Computed values

compound; space group; case; theory; result
Fe3Pt3Pd2Ni4; Pmm2; +1.12% shear strain between [010] and [100]; EAM (force field); "energy relative to the unstrained cell 0.369 meV/atom; shear stress 0.842 GPa"
AuCd3; Pm-3m; -0.8% biaxial strain in the (001) plane; vdW-DF-cx; density of states within about 0.2 eV of the Fermi level 0.283 states/eV per atom
SiGe5N8; Pm; -; DFT-PBEsol; electron effective mass 0.27 electron masses
TlFe3S3; P6_3/m; -; DFT-PBE; formation energy -0.38 eV per atom